{"formula": "8H-BaMnO3", "sg": "P63/mmc", "xc": "r²SCAN+U", "shear modulus [GPa]": 57, "Young's modulus [GPa]": 147}